DFT results

extra S atom at an in-layer interstitial site of free-standing ML 2H-MoS2 at 2% tensile biaxial strain by dielectric-dependent range-separated hybrid r2SCAN (remark: a charge is only barely stable) => stable charge state at midgap Fermi level 0.00 e, q_max (stable charge states) 2 e, lowest thermodynamically stable charge state 0.00 e
substitutional Zr on the W site with an adjacent H adatom in freestanding single-layer 2H-WS2 by rev-vdW-DF2 => stable charge state at midgap Fermi level -1 e
vanadium on W's site beside an adatom of H in free-standing monolayer 2H-WSe2 by r2SCAN+rVV10 => stable charge state at midgap Fermi level 0.00 e
free-standing ML h-BN containing the O_B–H adatom complex by r2SCAN+rVV10 => stable charge state at midgap Fermi level 0.00 e
chromium atom replacing selenium in a free-standing 2H-MoSe2 monolayer by rev-vdW-DF2 => stable charge state at midgap Fermi level 0.00 e